{"formula": "CH3C(C)C(CH)CH2 + O → CH3C(C)C(C)CH2 + OH reaction with all species adsorbed on Ru(10-15)", "xc": "rev-vdW-DF2", "dTS(C-H), breaking bond [Å]": 1.34, "forming H-O bond distance at the TS [Å]": 1.36, "TS imaginary mode frequency with a frozen slab (absolute value) [cm^-1]": 1373, "net Bader charge of the adsorbate at the transition state [e]": -1.64, "zero-point energy correction to the forward activation energy [eV]": -0.05}